Simulation summary

r2SCAN predicts that the (111) surface of Sc5Ta2B13 in Cmcm has an E$_{surf}$ of 2.78 J/m^2.

r2SCAN+U predicts that monoclinic WMoO$_6$ in C2 has a formation energy from the elements of -2.03 eV per atom.

Boltzmann equation in r2SCAN predicts that tetragonal ZnGa$_2$GeN$_4$ in I$\bar{4}$ (temperature: 300) has an avg. lattice thermal conductivity (LTC) at room temperature with the r2SCAN meta-GGA of 87.2 W m-1 K-1, a lattice thermal conductivity along the least conductive direction at room temperature (BTE, r2SCAN) of 85.82 W m-1 K-1, an anisotropy factor κ$_{lat}$(max)/κ$_{lat}$(min) at room temperature from the BTE with the r2SCAN meta-GGA of 1.02, a mean phonon Γ/ω at room temperature (r2SCAN BTE) of 0.32 % and a ratio of coherence conductivity κ$_c$ to total lattice thermal conductivity κ$_L$ at room temperature (BTE with the r2SCAN functional) of 0.14 %.

r2SCAN+rVV10, with independent particles gives triclinic Rh$_2$Te$_5$ in P$\bar{1}$ (gap: HSE06, wavelength: 365, period: 100, width: 30, height: 150) a film RI at 365 nm of 2.99 and an imaginary part of the film's refractive index at 365 nm of 3.22.

r2SCAN+rVV10 predicts that orthorhombic AlHCl$_2$ in Immm has a modulus of rigidity (G) of 23 GPa and a modulus of elasticity of 56 GPa.

HSE06 predicts that galaxite (manganese aluminate) (temperature: 300) (remark: without scattering by spins) has a lattice contribution to the thermal conductivity at room temperature, maximum over all directions (Boltzmann transport, HSE06) of 19.00 W m-1 K-1, an average isotopically pure lattice thermal conductivity at room temperature (BTE, HSE06) of 19.01 W m-1 K-1, an aa component of the lattice thermal conductivity tensor at room temperature (phonon Boltzmann equation, DFT-HSE06) of 19.00 W m-1 K-1, a b-axis lattice thermal conductivity at room temperature (HSE06, phonon BTE) of 19.00 W m-1 K-1 and a HSE06 κ$_{ph}$(300 K) along the crystallographic c axis from the Peierls–Boltzmann equation of 19.00 W m-1 K-1.

r2SCAN+rVV10 gives the (001) monoclinic TlInGaI$_3$ surface in P2$_1$/m (remark: perhaps lowered by a distortion) an E$_{surf}$ of 0.26 J/m^2.

r2SCAN gives the (111) monoclinic CaZnTaN$_3$ surface in Cc an E$_{surf}$ of 1.57 J/m^2.